Calculated properties

Ru5Ni (space group P-6m2), at 5 GPa
functional: DFT (PBEsol)
remark: without LO-TO splitting
top zone-centre optical mode: 286 cm⁻¹

LaZn2Al2 (space group P4/mmm), on the lattice of SrZn2Al2
functional: MACE-MPA-0 (machine-learned potential)
remark: without LO-TO splitting
top zone-centre optical mode: 227 cm⁻¹

thallium arsenic selenide (space group R3m), at 1.5 GPa
functional: HSE06 hybrid DFT
remark: without LO-TO splitting
top zone-centre optical mode: 252 cm⁻¹

NiTi (space group P21/m)
functional: PET-OMat-S (machine-learned potential)
remark: without LO-TO splitting
top zone-centre optical mode: 239 cm⁻¹